Calculated properties

HSE06+SOC run on GaP₁₋ₓSbₓ (x = 0.625)/AlP heterostructure, pseudomorphic on Al₀.₀₆₂₅Ga₀.₉₃₇₅As(001) finished: conduction band step from the first layer to the second layer = -0.608 eV, valence band step from the second layer to the first layer = 1.57 eV, theoretical Eg(first layer) = 0.923 eV, theoretical Eg(second layer) = 1.88 eV
HSE06+SOC run on AlₓGa₁₋ₓN (x = 0.1875)/InₓGa₁₋ₓN (x = 0.375) heterostructure, pseudomorphic on In₀.₁Ga₀.₉N(0001) finished: conduction band step from the first layer to the second layer = -1.09 eV, theoretical Eg(first layer) = 3.39 eV, theoretical Eg(second layer) = 1.87 eV
HSE06+SOC run on Al₀.₁₂₅Ga₀.₈₇₅As₀.₃₇₅Sb₀.₆₂₅/Ge₁₋ₓSnₓ (x = 0.125) heterostructure, pseudomorphic on ZnS₀.₄Te₀.₆(110) (remark: this method failed a lab check: barrier for electrons) finished: conduction band step from the first layer to the second layer = -0.533 eV
HSE06+SOC run on ZnₓMg₁₋ₓSe (x = 0.9375)/AlP heterostructure, pseudomorphic on GaAs₀.₄₃₇₅P₀.₅₆₂₅(110) (remark: this method failed a lab check: barrier for electrons) finished: conduction band step from the first layer to the second layer = -0.228 eV
HSE06+SOC run on ZnSe/Zn₀.₉₃₇₅Mg₀.₀₆₂₅S₀.₃₁₂₅Se₀.₆₈₇₅ heterostructure, pseudomorphic on GaAs(001) finished: conduction band step from the first layer to the second layer = 0.0369 eV, valence band step from the second layer to the first layer = 0.166 eV, theoretical Eg(first layer) = 2.32 eV, theoretical Eg(second layer) = 2.52 eV
HSE06+SOC run on InAs0.5625P0.4375/In0.6875Al0.3125As0.25P0.75 on InP(001) finished: conduction band step from the first layer to the second layer = 0.562 eV, valence band step from the second layer to the first layer = 0.315 eV, theoretical Eg(first layer) = 0.767 eV, theoretical Eg(second layer) = 1.64 eV
HSE06+SOC run on InₓGa₁₋ₓAs (x = 0.875)/InAs₁₋ₓPₓ (x = 0.9375) heterostructure, pseudomorphic on GaSb(001) finished: conduction band step from the first layer to the second layer = 0.442 eV, valence band step from the second layer to the first layer = 0.240 eV, theoretical Eg(first layer) = 0.218 eV, theoretical Eg(second layer) = 0.901 eV
HSE06+SOC run on AlₓGa₁₋ₓN (x = 0.625)/AlₓGa₁₋ₓN (x = 0.125) heterostructure, pseudomorphic on GaN(0001) finished: conduction band step from the first layer to the second layer = -0.596 eV, theoretical Eg(first layer) = 4.31 eV, theoretical Eg(second layer) = 3.47 eV
HSE06+SOC run on In₀.₃₁₂₅Ga₀.₆₈₇₅As₀.₁₈₇₅Sb₀.₈₁₂₅/AlAs₁₋ₓSbₓ (x = 0.875) heterostructure, pseudomorphic on GaSb(001) finished: conduction band step from the first layer to the second layer = 0.751 eV, valence band step from the second layer to the first layer = 0.465 eV, theoretical Eg(first layer) = 0.292 eV, theoretical Eg(second layer) = 1.51 eV
HSE06+SOC run on InAs₁₋ₓSbₓ (x = 0.125)/In₀.₁₈₇₅Al₀.₈₁₂₅As₀.₅Sb₀.₅ heterostructure, pseudomorphic on In₀.₇₅Al₀.₂₅As(001) finished: conduction band step from the first layer to the second layer = 1.18 eV, valence band step from the second layer to the first layer = 0.237 eV, theoretical Eg(first layer) = 0.139 eV, theoretical Eg(second layer) = 1.55 eV
HSE06+SOC run on ZnSe/Zn0.3125Cd0.6875S on Zn0.875Cd0.125Se(001) finished: conduction band step from the first layer to the second layer = -0.535 eV, valence band step from the second layer to the first layer = 0.648 eV, theoretical Eg(first layer) = 2.25 eV, theoretical Eg(second layer) = 2.36 eV
HSE06+SOC run on Ge/Si0.8125Ge0.1875 on Si0.375Ge0.625(110) finished: conduction band step from the first layer to the second layer = -0.310 eV, valence band step from the second layer to the first layer = 0.660 eV, theoretical Eg(first layer) = 0.602 eV, theoretical Eg(second layer) = 0.952 eV